Computed values

MgCuAs (P4/nmm)
functional: DFT (r2SCAN)
remark: may be too low, without LO-TO splitting
maximum phonon frequency: 293 cm-1

InAl2F9 (P321)
functional: DFT (r2SCAN)
maximum phonon frequency: 759 cm-1
highest zone-center longitudinal optical phonon frequency: 759 cm-1
mean phonon frequency: 345 cm-1
Debye temperature from the first moment of the phonon density of states: 661 K
largest gap in the phonon spectrum: 15 cm-1
zero-point vibrational energy: 64.1 meV per atom

LaCoN3 (P-1)
functional: DFT (r2SCAN)
maximum phonon frequency: 1827 cm-1
highest zone-center longitudinal optical phonon frequency: 1827 cm-1
mean phonon frequency: 404 cm-1
Debye temperature from the first moment of the phonon density of states: 775 K
largest gap in the phonon spectrum: 1033 cm-1
zero-point vibrational energy: 75.1 meV per atom

NiSiSe3 (C2/m)
functional: r2SCAN+rVV10
maximum phonon frequency: 476 cm-1
mean phonon frequency: 208 cm-1
Debye temperature from the first moment of the phonon density of states: 400 K
largest gap in the phonon spectrum: 67 cm-1
zero-point vibrational energy: 38.7 meV per atom
c_v at 298 K: 0.347 J/(g K)

monoclinic Rb2Si2S5 (C2/c, No. 15)
functional: r2SCAN+rVV10
maximum phonon frequency: 644 cm-1
mean phonon frequency: 238 cm-1
Debye temperature from the first moment of the phonon density of states: 457 K
largest gap in the phonon spectrum: 99 cm-1
zero-point vibrational energy: 44.4 meV per atom
c_v at 298 K: 0.500 J/(g K)

tetragonal BaTe2 (I4/mcm, No. 140)
functional: r2SCAN+rVV10
maximum phonon frequency: 181 cm-1
mean phonon frequency: 86 cm-1
Debye temperature from the first moment of the phonon density of states: 165 K
largest gap in the phonon spectrum: 44 cm-1
zero-point vibrational energy: 16.0 meV per atom
c_v at 298 K: 0.187 J/(g K)

Li3LaAs2 (P-3m1)
functional: DFT (r2SCAN)
maximum phonon frequency: 433 cm-1
highest zone-center longitudinal optical phonon frequency: 412 cm-1
mean phonon frequency: 220 cm-1
Debye temperature from the first moment of the phonon density of states: 423 K
largest gap in the phonon spectrum: 44 cm-1
zero-point vibrational energy: 41.0 meV per atom

monoclinic BaMo3(BO3)4 (C2, No. 5)
functional: r2SCAN+U
maximum phonon frequency: 1448 cm-1
highest zone-center longitudinal optical phonon frequency: 1448 cm-1
mean phonon frequency: 515 cm-1
Debye temperature from the first moment of the phonon density of states: 989 K
largest gap in the phonon spectrum: 174 cm-1
zero-point vibrational energy: 95.9 meV per atom

trigonal Ca9O2F14 (P-3, No. 147)
functional: DFT (r2SCAN)
maximum phonon frequency: 569 cm-1
highest zone-center longitudinal optical phonon frequency: 569 cm-1
mean phonon frequency: 261 cm-1
Debye temperature from the first moment of the phonon density of states: 500 K
largest gap in the phonon spectrum: 48 cm-1
zero-point vibrational energy: 48.5 meV per atom

hexagonal CsNiI3 (P6_3/mmc, No. 194)
functional: r2SCAN+U+rVV10
maximum phonon frequency: 176 cm-1
mean phonon frequency: 81 cm-1
Debye temperature from the first moment of the phonon density of states: 155 K
largest gap in the phonon spectrum: 15 cm-1
zero-point vibrational energy: 15.0 meV per atom
c_v at 298 K: 0.215 J/(g K)

trigonal RbAu3S2 (P-3m1, No. 164)
functional: r2SCAN+rVV10
maximum phonon frequency: 343 cm-1
highest zone-center longitudinal optical phonon frequency: 342 cm-1
mean phonon frequency: 137 cm-1
Debye temperature from the first moment of the phonon density of states: 262 K
largest gap in the phonon spectrum: 171 cm-1
zero-point vibrational energy: 25.4 meV per atom

cubic Tm3Au3Sb4 (I-43d, No. 220)
functional: DFT (r2SCAN)
maximum phonon frequency: 180 cm-1
mean phonon frequency: 102 cm-1
Debye temperature from the first moment of the phonon density of states: 195 K
largest gap in the phonon spectrum: 0 cm-1
zero-point vibrational energy: 18.9 meV per atom
c_v at 298 K: 0.154 J/(g K)

Ra2H2Te (I4/mmm)
functional: r2SCAN+rVV10
maximum phonon frequency: 948 cm-1
highest zone-center longitudinal optical phonon frequency: 948 cm-1
mean phonon frequency: 341 cm-1
Debye temperature from the first moment of the phonon density of states: 654 K
largest gap in the phonon spectrum: 566 cm-1
zero-point vibrational energy: 63.4 meV per atom

BiNi2BP2O10 (P21/m)
functional: r2SCAN+U
maximum phonon frequency: 1186 cm-1
highest zone-center longitudinal optical phonon frequency: 1186 cm-1
mean phonon frequency: 496 cm-1
Debye temperature from the first moment of the phonon density of states: 951 K
largest gap in the phonon spectrum: 96 cm-1
zero-point vibrational energy: 92.2 meV per atom

monoclinic Pt3Si
functional: DFT (r2SCAN)
maximum phonon frequency: 411 cm-1
mean phonon frequency: 161 cm-1
Debye temperature from the first moment of the phonon density of states: 309 K
largest gap in the phonon spectrum: 99 cm-1
zero-point vibrational energy: 30.0 meV per atom
c_v at 298 K: 0.152 J/(g K)

Na2S2O6·2H2O (Pnma)
functional: DFT (r2SCAN)
maximum phonon frequency: 3708 cm-1
highest zone-center longitudinal optical phonon frequency: 3708 cm-1
mean phonon frequency: 754 cm-1
Debye temperature from the first moment of the phonon density of states: 1446 K
largest gap in the phonon spectrum: 1876 cm-1
zero-point vibrational energy: 140.2 meV per atom

CrMoO4 (Cmmm)
functional: r2SCAN+U
remark: has imaginary modes; may be too low, without LO-TO splitting
maximum phonon frequency: 801 cm-1

orthorhombic SnBr2 (Pnma, No. 62)
functional: r2SCAN+rVV10
maximum phonon frequency: 185 cm-1
highest zone-center longitudinal optical phonon frequency: 185 cm-1
mean phonon frequency: 89 cm-1
Debye temperature from the first moment of the phonon density of states: 170 K
largest gap in the phonon spectrum: 0 cm-1
zero-point vibrational energy: 16.5 meV per atom

Ni3Sn-type LaAl3 (P6_3/mmc, No. 194)
functional: DFT (r2SCAN)
maximum phonon frequency: 330 cm-1
mean phonon frequency: 202 cm-1
Debye temperature from the first moment of the phonon density of states: 387 K
largest gap in the phonon spectrum: 16 cm-1
zero-point vibrational energy: 37.5 meV per atom
c_v at 298 K: 0.416 J/(g K)

tetragonal DyMgSn (I4/mmm, No. 139)
functional: DFT (r2SCAN)
maximum phonon frequency: 289 cm-1
mean phonon frequency: 139 cm-1
Debye temperature from the first moment of the phonon density of states: 268 K
largest gap in the phonon spectrum: 0 cm-1
zero-point vibrational energy: 25.9 meV per atom
c_v at 298 K: 0.234 J/(g K)

cubic LaNiBi (F-43m, No. 216)
functional: DFT (r2SCAN)
maximum phonon frequency: 150 cm-1
highest zone-center longitudinal optical phonon frequency: 145 cm-1
mean phonon frequency: 103 cm-1
Debye temperature from the first moment of the phonon density of states: 198 K
largest gap in the phonon spectrum: 0 cm-1
zero-point vibrational energy: 19.2 meV per atom

orthorhombic Ho2HfS5 (Pnma, No. 62)
functional: DFT (r2SCAN)
maximum phonon frequency: 371 cm-1
highest zone-center longitudinal optical phonon frequency: 371 cm-1
mean phonon frequency: 200 cm-1
Debye temperature from the first moment of the phonon density of states: 383 K
largest gap in the phonon spectrum: 0 cm-1
zero-point vibrational energy: 37.2 meV per atom

triclinic RbAu(SO4)2 (P-1, No. 2)
functional: DFT (r2SCAN)
maximum phonon frequency: 1326 cm-1
highest zone-center longitudinal optical phonon frequency: 1325 cm-1

Ni4Nb2O9 (Pbcn)
functional: r2SCAN+U
maximum phonon frequency: 865 cm-1
highest zone-center longitudinal optical phonon frequency: 865 cm-1
mean phonon frequency: 360 cm-1
Debye temperature from the first moment of the phonon density of states: 691 K
largest gap in the phonon spectrum: 19 cm-1
zero-point vibrational energy: 67.0 meV per atom

baddeleyite-type NbON (P2_1/c, No. 14)
functional: DFT (r2SCAN)
maximum phonon frequency: 827 cm-1
mean phonon frequency: 420 cm-1
Debye temperature from the first moment of the phonon density of states: 806 K
largest gap in the phonon spectrum: 0 cm-1
zero-point vibrational energy: 78.2 meV per atom
c_v at 298 K: 0.430 J/(g K)

orthorhombic Li2SiO3 (Cmc2_1, No. 36)
functional: DFT (r2SCAN)
maximum phonon frequency: 1147 cm-1
highest zone-center longitudinal optical phonon frequency: 1147 cm-1
mean phonon frequency: 488 cm-1
Debye temperature from the first moment of the phonon density of states: 937 K
largest gap in the phonon spectrum: 87 cm-1
zero-point vibrational energy: 90.8 meV per atom

double perovskite Sr2EuRuO6
functional: DFT (r2SCAN)
maximum phonon frequency: 712 cm-1
mean phonon frequency: 292 cm-1
Debye temperature from the first moment of the phonon density of states: 560 K
largest gap in the phonon spectrum: 92 cm-1
zero-point vibrational energy: 54.3 meV per atom
c_v at 298 K: 0.393 J/(g K)

orthorhombic RbOH (Cmc2_1, No. 36)
functional: DFT (r2SCAN)
maximum phonon frequency: 3613 cm-1
highest zone-center longitudinal optical phonon frequency: 3613 cm-1
mean phonon frequency: 667 cm-1
Debye temperature from the first moment of the phonon density of states: 1280 K
largest gap in the phonon spectrum: 2587 cm-1
zero-point vibrational energy: 124.1 meV per atom

trigonal SrSbAsO6 (P312, No. 149)
functional: DFT (r2SCAN)
maximum phonon frequency: 728 cm-1
highest zone-center longitudinal optical phonon frequency: 728 cm-1
mean phonon frequency: 398 cm-1
Debye temperature from the first moment of the phonon density of states: 763 K
largest gap in the phonon spectrum: 46 cm-1
zero-point vibrational energy: 74.0 meV per atom

rhombohedral Ba3SeF3 (R-3, No. 148)
functional: r2SCAN+rVV10
maximum phonon frequency: 302 cm-1
highest zone-center longitudinal optical phonon frequency: 300 cm-1
mean phonon frequency: 140 cm-1
Debye temperature from the first moment of the phonon density of states: 268 K
largest gap in the phonon spectrum: 0 cm-1
zero-point vibrational energy: 25.9 meV per atom

orthorhombic Pr4O4(PO4)Cl (Pmn2_1, No. 31)
functional: DFT (r2SCAN)
maximum phonon frequency: 1075 cm-1
mean phonon frequency: 348 cm-1
Debye temperature from the first moment of the phonon density of states: 668 K
largest gap in the phonon spectrum: 339 cm-1
zero-point vibrational energy: 64.8 meV per atom
c_v at 298 K: 0.356 J/(g K)

hexagonal K2S2 (P-62m, No. 189)
functional: r2SCAN+rVV10
maximum phonon frequency: 485 cm-1
mean phonon frequency: 156 cm-1
Debye temperature from the first moment of the phonon density of states: 299 K
largest gap in the phonon spectrum: 231 cm-1
zero-point vibrational energy: 28.9 meV per atom
c_v at 298 K: 0.660 J/(g K)